Calculated properties

Within r2SCAN, a free-standing 2D crystal of Ta2Sn4S10TeSe is found to have a DOS within ~0.4 eV of EF of 0.208 states/eV per atom and an alloy formation energy referenced to the corresponding TaSn2S5Se and TaSn2S5Te sheets of 0.348 meV atom⁻¹.
Cd replacing Hg in HgTi3 [Pm-3m] (1 in 8) was studied in PBEsol, where its DOS within ~0.4 eV of EF equals 1.288 states/eV per atom.
Within PBE, the neutral Mo self-interstitial in TiMoN [P31m] (27-atom cell) is found to have a DOS within ~0.4 eV of EF of 0.552 states/eV per atom.
Ge substituting for Si (next to 4 Co) in Co3NiSi8 [Pmmm] (1 in 16) was studied in PBE, where its DOS within ~0.4 eV of EF equals 0.279 states/eV per atom.
A neutral vacancy on the P sublattice in In3NPSb [P3m1] (24-atom cell) was studied in WC, where its DOS within ~0.4 eV of EF equals 0.281 states/eV per atom.
Within revTPSS, SiSn [Ama2] is found to have a DOS within ~0.4 eV of EF of 0.382 states/eV per atom.
A neutral vacancy on the Ta sublattice (site 1 of 4) in Sc5Ta5Ge6 [Pm] (32-atom cell) was studied in r2SCAN+D3(BJ), where its DOS within ~0.4 eV of EF equals 0.565 states/eV per atom.
Within PBEsol, A15 Zr3Hg is found to have a DOS within ~0.4 eV of EF of 0.792 states/eV per atom.
Ag substituting for Mg in Li7Mg [P-6m2] (1 in 6) was studied in PBEsol, where its DOS within ~0.4 eV of EF equals 0.448 states/eV per atom.
C14 ZrOs2 was studied in r2SCAN, where its DOS within ~0.4 eV of EF equals 0.866 states/eV per atom.
Within PBEsol, F replacing O in eta-carbide-type Zr4Pd2O (1 in 4) is found to have a DOS within ~0.4 eV of EF of 1.003 states/eV per atom.
WMo6C7 [P-6m2] was studied in PBEsol, where its DOS within ~0.4 eV of EF equals 0.214 states/eV per atom.
Within LDA, In replacing Si (site 2 of 4) in Zr3TiSi4 [Pm] (1 in 16) is found to have a DOS within ~0.4 eV of EF of 0.381 states/eV per atom.
A neutral vacancy on the Hf sublattice (next to 5 N and 1 O) in Hf5N5O2 [C2/m] (36-atom cell) was studied in r2SCAN, where its DOS within ~0.4 eV of EF equals 0.086 states/eV per atom.
Within SCAN, the neutral B self-interstitial in Pd6AlBBi [P-6] (27-atom cell) is found to have a DOS within ~0.4 eV of EF of 0.269 states/eV per atom.
Sn3SiGe4 [P-43m] was studied in LDA, where its DOS within ~0.4 eV of EF equals 0.055 states/eV per atom.
Ta4NbMoC6 [Cm] was studied in LDA, where its DOS within ~0.4 eV of EF equals 0.341 states/eV per atom.
BaCu2PAs [I4mm] was studied in LDA, where its DOS within ~0.4 eV of EF equals 0.458 states/eV per atom.
Within PBE, Nb replacing Ti (next to 1 Hf, 3 Ti and 12 W) in HfZrTi2W8 [P3m1] (16.7% Nb) is found to have a DOS within ~0.4 eV of EF of 0.577 states/eV per atom.
Pd5InP [P4/mmm] was studied in r2SCAN, where its DOS within ~0.4 eV of EF equals 0.196 states/eV per atom.
Within LDA, Ge replacing Al in MnInAl [Fmmm] (25% Ge) is found to have a DOS within ~0.4 eV of EF of 0.684 states/eV per atom, a DOS spin polarization near EF of 4.94 %, a total spin moment per cell of 5.352 μB and a max. atomic spin moment ms of 1.456 μB.
Within optB88-vdW, Nb2InC MAX phase [P63/mmc] is found to have a DOS within ~0.4 eV of EF of 0.456 states/eV per atom.
Within r2SCAN, Nb substituting for Ti in C54 TiSi2 [Fddd] (12.5% Nb) is found to have a DOS within ~0.4 eV of EF of 0.293 states/eV per atom.
Within PBEsol, RbWN2F [P4/mmm] is found to have a DOS within ~0.4 eV of EF of 0.351 states/eV per atom.
Within LDA, Br replacing S (next to 2 Pd and 1 Pt) in PtPdTe2S2 [Pm] (1 in 8) is found to have a DOS within ~0.4 eV of EF of 0.402 states/eV per atom.
Within PBEsol, Ba3Al2Si2 [Immm] is found to have a DOS within ~0.4 eV of EF of 0.532 states/eV per atom.
TiMoSi2 [Pmm2] was studied in LDA, where its DOS within ~0.4 eV of EF equals 0.467 states/eV per atom.
Mg3Sb2P4 [P-43m] was studied in WC, where its DOS within ~0.4 eV of EF equals 0.246 states/eV per atom.
TiGaAl [I-4m2] was studied in LDA, where its DOS within ~0.4 eV of EF equals 0.449 states/eV per atom.
Ti2GeSi3 [C222] was studied in LDA, where its DOS within ~0.4 eV of EF equals 0.374 states/eV per atom.
The (010) surface of CoAs [Pnma] (5.2 Å film) was studied in r2SCAN+rVV10, where its DOS within ~0.4 eV of EF equals 0.612 states/eV per atom, its DOS spin polarization near EF equals -26.58 % and its max. atomic spin moment ms equals 1.135 μB.
Within PBEsol, Si3C [P-4m2] is found to have a DOS within ~0.4 eV of EF of 0.155 states/eV per atom.